Crystal  System  Functional  Remark  Result
HF-induced splitting of Ge(SiH3)(OH)2-SiH3 (SiGe model cluster) at its Ge–Si bond under aqueous conditions  3 extra explicit H2O, [etchant] = 1 M, associative pathway  DLPNO-CCSD(T)/CBS//B3LYP-D4 plus ωB97M-V/SMD solvation  this method missed its lab check; in ωB97M-V/SMD it lies below a neighboring minimum, so is no barrier from that side  Gibbs free energy of the first transition state (Ge-F bond formation and 2 H transfers) relative to the separated reactants at 25 °C 59.2 kJ mol⁻¹; TS3 Gibbs energy vs. free reactants (2 H transfers, 25 °C) 151.5 kJ mol⁻¹
Ga–O bond cleavage in Ga(OH)2(H2O)-OGa(OH)2(H2O) (a cluster model of Ga2O3) by H2O2 in aqueous solution with the reagent's O–O bond left intact  3 extra explicit H2O, [etchant] = 1 M, incoming ligand coordinates to the metal first  ωB97M-V/SMD//B3LYP-D4  this method missed its lab check; in ωB97M-V/SMD it lies below a neighboring minimum, so is no barrier from that side; includes the metal's uptake of water; the metal may hold too few waters; forms with a further bridge, which can be much lower, were left out  G(TS1) − G(separated reactants) for Ga–O formation at 25 °C 15.5 kJ mol⁻¹; Gibbs free energy of TS2 (2 H transfers) relative to the separated reactants at 25 °C 16.8 kJ mol⁻¹
Ge–Ge bond cleavage in the SiGe cluster model Ge(SiH3)2(OH)-GeH3 by F⁻ in aqueous solution  adduct-free direct pathway, 1 M etchant, 3 added explicit waters  r2SCAN-D4/SMD//B3LYP-D4  this method missed its lab check; no saddle was found, so a constrained structure stands in for it  Gibbs free energy of the first transition state (Ge-F bond formation and Ge-Ge bond cleavage) relative to the separated reactants at 25 °C 119.8 kJ mol⁻¹
the aqueous cleavage of the Si-Br bond of SiH3-Br by HF2⁻  3 further explicit waters, etchant at 1 mol/L, associative path  DLPNO-CCSD(T)/CBS//B3LYP-D4 plus ωB97M-V/SMD solvation  this method missed its lab check; no saddle was found, so a constrained structure stands in for it; in ωB97M-V/SMD it lies below a neighboring minimum, so is no barrier from that side  G(TS1) − G(separated reactants) for Si–F formation at 25 °C 23.8 kJ mol⁻¹
Si-N bond breaking in silicon oxynitride (modeled by the cluster Si(OSiH3)(NH2)2-NHSiH3) by H2O with assistance from H3PO4 in aqueous solution  3 extra explicit H2O, [etchant] = 1 M, associative pathway  ωB97M-V/C-PCM//B3LYP-D4  this method missed its lab check; no saddle was found, so a constrained structure stands in for it  G(TS1) − G(separated reactants) for Si–O formation at 25 °C 43.4 kJ mol⁻¹
aqueous cleavage of the Si-O bond of Si(CH2Cl)(OH)2-OSiH3 (a cluster model of a low-k film or a silane's monolayer) by acid hydrolysis with H3O⁺  3 extra explicit H2O, [etchant] = 1 M, associative pathway  LC-ωPBE-D3(BJ)/SMD//B3LYP-D4  this method missed its lab check; in ωB97M-V/SMD it lies below a neighboring minimum, so is no barrier from that side; probably too high, as the hydronium must stay beside the bond  free energy of TS1 (Si–O formation with H transfer) relative to the isolated reactants at 25 °C 85.7 kJ mol⁻¹
aqueous cleavage of the Si-O bond of Si(OH)3-OH by H2O2 (keeping its O-O bond)  3 extra explicit H2O, [etchant] = 1 M, associative pathway  DLPNO-CCSD(T)/CBS//B3LYP-D4 plus ωB97M-V/SMD solvation  this method missed its lab check; in ωB97M-V/SMD it lies below a neighboring minimum, so is no barrier from that side  free energy of TS1 (Si–O formation with H transfer) relative to the isolated reactants at 25 °C 81.3 kJ mol⁻¹; relative Gibbs energy of TS2 (hydrogen transfer, 25 °C, separated reactants as zero) 79.6 kJ mol⁻¹
aqueous cleavage of the Si-H bond of Si(SiH3)(PH2)(OH)-H (a cluster model of silicon with phosphorus) by water  pure water, 3 explicit water molecules added, via the associative pathway  DLPNO-CCSD(T)/CBS//B3LYP-D4 plus ωB97M-V/SMD solvation  this method missed its lab check; in ωB97M-V/SMD it lies below a neighboring minimum, so is no barrier from that side  Gibbs free energy of the first transition state (Si-O bond formation and 2 H transfers) relative to the separated reactants at 25 °C 91.1 kJ mol⁻¹
wet-etch step in which aqueous HF2⁻ cleaves Si(OH)F2-H at the Si-H bond  3 extra explicit H2O, [etchant] = 1 M, associative pathway  DLPNO-CCSD(T)/CBS//B3LYP-D4 plus ωB97M-V/SMD solvation  this method missed its lab check; in ωB97M-V/SMD it lies below a neighboring minimum, so is no barrier from that side  G(TS1) − G(separated reactants) for Si–F formation at 25 °C 20.7 kJ mol⁻¹
the aqueous cleavage of the Ge-Ge bond of GeH2(GeH3)-GeH3 (a cluster model of germanium) by NH2O⁻  3 further explicit waters, etchant at 1 mol/L, direct path with no adduct  ωB97M-V/C-PCM//B3LYP-D4  this method missed its lab check; no saddle was found, so a constrained structure stands in for it  Gibbs free energy of the first transition state (Ge-O bond formation and Ge-Ge bond cleavage) relative to the separated reactants at 25 °C 74.0 kJ mol⁻¹
Si–Si bond breaking by F⁻ attack on SiF3-SiH3 in water (cluster model for Si)  3 extra explicit H2O, [etchant] = 1 M, associative pathway  DLPNO-CCSD(T)/CBS//B3LYP-D4 plus ωB97M-V/SMD solvation  this method missed its lab check; no saddle was found, so a constrained structure stands in for it; in ωB97M-V/SMD it lies below a neighboring minimum, so is no barrier from that side  G(TS1) − G(separated reactants) for Si–F formation at 25 °C 35.2 kJ mol⁻¹
neutral aqueous hydrolysis of Si(SiH3)(OH)2-H (a molecular model of silicon) at the Si–H bond  pure water, 3 explicit water molecules added, via the associative pathway  ωB97M-V/C-PCM//B3LYP-D4  this method missed its lab check; in ωB97M-V/SMD it lies below a neighboring minimum, so is no barrier from that side  Gibbs free energy of the first transition state (Si-O bond formation and 2 H transfers) relative to the separated reactants at 25 °C 93.6 kJ mol⁻¹
aqueous oxidation of the Si-Si bond of SiF-Si at a corner of a ten-atom cage cut from silicon and capped with H, as on a (111) face (a cluster model of silicon) by H2O2  extra explicit H2O: 3, etchant: 1 mol/L, reaction type: multistep oxidation  r2SCAN-D4/SMD//B3LYP-D4  this method missed its lab check; in ωB97M-V/SMD it lies below a neighboring minimum, so is no barrier from that side  free energy of TS1 (Si–O formation with H transfer) relative to the isolated reactants at 25 °C 52.4 kJ mol⁻¹
HF-assisted hydrolysis of the Si–F bond in Si(OH)F2-F in aqueous solution  3 extra explicit H2O, [etchant] = 1 M, associative pathway  ωB97M-V/C-PCM//B3LYP-D4  this method missed its lab check; in ωB97M-V/SMD it lies below a neighboring minimum, so is no barrier from that side  G(TS1) − G(separated reactants) for Si–O formation at 25 °C 36.8 kJ mol⁻¹; relative Gibbs energy of TS2 (hydrogen transfer, 25 °C, separated reactants as zero) 17.6 kJ mol⁻¹
the aqueous cleavage of the Ge-Si bond of GeH(SiH3)2-SiH3 (a cluster model of SiGe) by OH⁻  3 further explicit waters, etchant at 1 mol/L, direct path with no adduct  PBE0-D3(BJ)/SMD//B3LYP-D4  this method missed its lab check; no saddle was found, so a constrained structure stands in for it  ΔG‡ of the first step (concerted Ge–O formation and Ge–Si cleavage) measured from the separated reactants at 25 °C 132.1 kJ mol⁻¹
aqueous cleavage of the Sn-O bond of Sn(CH3)(OH)2-OSn(OH)2CH3 (a cluster model of a tin-oxo resist) by oxalic acid  3 extra explicit H2O, [etchant] = 1 M, incoming ligand coordinates to the metal first  LC-ωPBE-D3(BJ)/SMD//B3LYP-D4  this method missed its lab check; no saddle was found, so a constrained structure stands in for it; includes the metal's uptake of water; the metal may hold too few waters; forms with a further bridge, which can be much lower, were left out  G(TS1) − G(separated reactants) for Sn–O formation at 25 °C -3.4 kJ mol⁻¹